Calculated properties

PBEsol gives Sn at the Ge position in Sr₃GeN₃ (R3̄) (1 in 6) a calculated maximum bandgap in the neighbourhood of the Fermi energy of 0.500 eV and a calculated energy of the lowest unoccupied state relative to the highest occupied state of 0.297 eV.
DD-r2SCANH gives a neutral Ga antisite on the P site (site 2 of 3) in Ga₂Al₂NP₃ (P1) (32-atom cell) a calculated maximum bandgap in the neighbourhood of the Fermi energy of 0.577 eV and a calculated energy of the lowest unoccupied state relative to the highest occupied state of 0.577 eV.
PBEsol gives Cd at the In position in Na₂InRhO₄ (P2/m) (1 in 4) (remark: doubtful: the moment doesn't fit the electron count, so bands are partly filled on this k-mesh) a calculated maximum bandgap in the neighbourhood of the Fermi energy of 0.924 eV and a calculated energy of the lowest unoccupied state relative to the highest occupied state of 0.000 eV.
RS-DDH gives S substituting for Cl in SrH4O2Cl2 (C2/c) (1 in 8) (remark: doubtful) a calculated maximum bandgap in the neighbourhood of the Fermi energy of 3.877 eV.
DD-RSH-CAM predicts that Zn₂SiF₈ (C2/m) has a calculated maximum bandgap in the neighbourhood of the Fermi energy of 11.68 eV and a calculated energy of the lowest unoccupied state relative to the highest occupied state of 11.68 eV.
HSE06 predicts that Zn₄S₂SeTe (Pm) (under -2.4% of biaxial strain in the (001) plane ({10-10} on the underlying hexagonal axes)) has a calculated maximum bandgap in the neighbourhood of the Fermi energy of 1.679 eV and a calculated energy of the lowest unoccupied state relative to the highest occupied state of 1.679 eV.
HSE06 gives a neutral missing Mg atom in MgY₂HfO₆ (R3) (40-atom cell) a calculated maximum bandgap in the neighbourhood of the Fermi energy of 4.345 eV, a calculated energy of the lowest unoccupied state relative to the highest occupied state of 0.354 eV, a M_tot per cell of 2 Bohr magnetons and a maximum site-projected spin moment of 0.599 Bohr magnetons.
PBEsol gives a neutral Ca antisite on the Pb site in Sr₂CaPbSe₄ (P2/m) (32-atom cell) a calculated maximum bandgap in the neighbourhood of the Fermi energy of 2.136 eV and a calculated energy of the lowest unoccupied state relative to the highest occupied state of 2.136 eV.
r2SCAN+rVV10 gives P at the O position (site 3 of 3) in K₂LiBO₃ (P1) (1 in 18) a calculated maximum bandgap in the neighbourhood of the Fermi energy of 2.120 eV and a calculated energy of the lowest unoccupied state relative to the highest occupied state of 1.429 eV.
DD-r2SCANH gives K at the Bi position in GeBi₂Te₄ (R3̄m) (1 in 8) a calculated maximum bandgap in the neighbourhood of the Fermi energy of 0.931 eV and a calculated energy of the lowest unoccupied state relative to the highest occupied state of 0.000 eV. In experiments on undoped GeBi2Te4 (R-3m), the band gap is 0.18 eV.
r2SCAN gives scheelite-type AgReO₄ a calculated maximum bandgap in the neighbourhood of the Fermi energy of 2.219 eV and a calculated energy of the lowest unoccupied state relative to the highest occupied state of 2.219 eV.
HISS gives a neutral missing Co atom in a sheet of CoTeMoO₆ (36-atom cell) (remark: not the ground state; doubtful) a calculated maximum bandgap in the neighbourhood of the Fermi energy of 2.196 eV.
PBEsol gives Cl at the Br position (site 1 of 2) in CsYIn₂Br₆ (R3) (1 in 18) a calculated maximum bandgap in the neighbourhood of the Fermi energy of 2.755 eV and a calculated energy of the lowest unoccupied state relative to the highest occupied state of 2.755 eV.
PBE0 predicts that Ta at the Cu position in CuBC₄N₄ (P4̄3m) (1 in 4) has a calculated maximum bandgap in the neighbourhood of the Fermi energy of 2.318 eV and a calculated energy of the lowest unoccupied state relative to the highest occupied state of 2.071 eV.
HSE06 predicts that Sn at the Al position (site 2 of 4) in Al₆AsSb₅ (Pmm2) (1 in 24) has a calculated maximum bandgap in the neighbourhood of the Fermi energy of 1.253 eV and a calculated energy of the lowest unoccupied state relative to the highest occupied state of 0.000 eV.
HSE06 predicts that Te substituting for Br in a sheet of CuC2NH2Br (25% Te) (remark: doubtful: a missing or small moment may come from starting with too little spin, or none) has a calculated maximum bandgap in the neighbourhood of the Fermi energy of 0.884 eV, a calculated energy of the lowest unoccupied state relative to the highest occupied state of 0.000 eV, a M_tot per cell of 0.000 Bohr magnetons and a maximum site-projected spin moment of 0.001 Bohr magnetons.